Simulation summary

Ge3Bi3SbAs2Se12, two-dimensional (2D) nanosheet
functional: HSE06
remark: doubtful: it includes the strain energy of another functional's geometry
energy of mixing from GeBiSbSe4 and GeBiAsSe4 as such sheets: -12.02 meV/atom